{"compound": "D022 VAl3", "space_group": "I4/mmm", "system": "Ir substituting for V, 1 in 9", "method": "PBEsol", "density of states within about 0.4 eV of the Fermi energy [states/eV per atom]": 0.342}
{"compound": "B2 Mg2 Rh5 Zn1", "space_group": "P4/mbm, No. 127", "method": "r2SCAN", "density of states within about 0.4 eV of the Fermi energy [states/eV per atom]": 0.315}